Simulation summary

Within r2SCAN+rVV10, BaInGe2Se6 (space group C2/c, monoclinic) is found to have a mean Bader atomic volume of barium of 27.4 Å³, a mean Bader atomic volume of indium of 19.3 Å³, a mean Bader atomic volume of germanium of 17.0 Å³ and a mean Bader atomic volume of selenium of 33.4 Å³.

Y8Zn (space group I4/mmm, tetragonal) was studied in r2SCAN meta-GGA, where its mean Bader atomic volume of yttrium equals 29.2 Å³ and its mean Bader atomic volume of zinc equals 38.2 Å³.

PaCoGeH (space group P-6m2, hexagonal) was studied in r2SCAN meta-GGA, where its mean Bader atomic volume of protactinium equals 19.4 Å³, its mean Bader atomic volume of cobalt equals 12.8 Å³, its mean Bader atomic volume of germanium equals 18.4 Å³ and its mean Bader atomic volume of hydrogen equals 4.6 Å³.

W2Mn3Si (space group P63/mmc, hexagonal) was studied in r2SCAN meta-GGA, where its mean Bader atomic volume of tungsten equals 15.7 Å³, its mean Bader atomic volume of manganese equals 10.6 Å³ and its mean Bader atomic volume of silicon equals 12.9 Å³.

Y3Ag3Ga8 (space group Immm, orthorhombic) was studied in r2SCAN meta-GGA, where its mean Bader atomic volume of yttrium equals 16.4 Å³, its mean Bader atomic volume of silver equals 19.9 Å³ and its mean Bader atomic volume of gallium equals 19.3 Å³.

Hf9Ni11 (space group I4/m) was studied in r2SCAN meta-GGA, where its mean Bader atomic volume of hafnium equals 13.7 Å³ and its mean Bader atomic volume of nickel equals 16.7 Å³.

Within r2SCAN+rVV10, Cs4As2O5 (space group Cm, monoclinic) is found to have a mean Bader atomic volume of cesium of 34.8 Å³, a mean Bader atomic volume of arsenic of 22.6 Å³ and a mean Bader atomic volume of oxygen of 16.9 Å³.

ScTi2B6 (space group P6/mmm, hexagonal) was studied in r2SCAN meta-GGA, where its mean Bader atomic volume of scandium equals 8.6 Å³, its mean Bader atomic volume of titanium equals 8.7 Å³ and its mean Bader atomic volume of boron equals 9.1 Å³.

Ni2Cu (space group I4/mmm) was studied in r2SCAN meta-GGA, where its mean Bader atomic volume of nickel equals 10.8 Å³ and its mean Bader atomic volume of copper equals 10.9 Å³.

BaAlSbSe4 (space group P21/m, monoclinic) was studied in r2SCAN+rVV10, where its mean Bader atomic volume of barium equals 28.4 Å³, its mean Bader atomic volume of aluminum equals 5.8 Å³, its mean Bader atomic volume of antimony equals 24.9 Å³ and its mean Bader atomic volume of selenium equals 36.8 Å³.

SrMo3(BO3)4 (space group P1) was studied in r2SCAN+U, where its mean Bader atomic volume of strontium equals 16.4 Å³, its mean Bader atomic volume of molybdenum equals 12.0 Å³, its mean Bader atomic volume of boron equals 1.5 Å³ and its mean Bader atomic volume of oxygen equals 13.8 Å³.

Within r2SCAN meta-GGA, Sc2Pd8As (space group P4/mmm) is found to have a mean Bader atomic volume of scandium of 9.9 Å³, a mean Bader atomic volume of palladium of 17.6 Å³ and a mean Bader atomic volume of arsenic of 14.3 Å³.

Within r2SCAN meta-GGA, MnAg2Au (space group I4/mmm, tetragonal) is found to have a mean Bader atomic volume of manganese of 12.2 Å³, a mean Bader atomic volume of silver of 17.1 Å³ and a mean Bader atomic volume of gold of 21.2 Å³.

ScMg2Co9 (space group R-3m) was studied in r2SCAN meta-GGA, where its mean Bader atomic volume of scandium equals 10.9 Å³, its mean Bader atomic volume of magnesium equals 5.6 Å³ and its mean Bader atomic volume of cobalt equals 15.0 Å³.

Within r2SCAN meta-GGA, La9In2Al (space group P4/mmm, tetragonal) is found to have a mean Bader atomic volume of lanthanum of 29.8 Å³, a mean Bader atomic volume of indium of 40.7 Å³ and a mean Bader atomic volume of aluminum of 37.0 Å³.

Within r2SCAN+rVV10, Tl5Te2Br (space group I4/mcm, tetragonal) is found to have a mean Bader atomic volume of thallium of 30.1 Å³, a mean Bader atomic volume of tellurium of 38.3 Å³ and a mean Bader atomic volume of bromine of 35.3 Å³.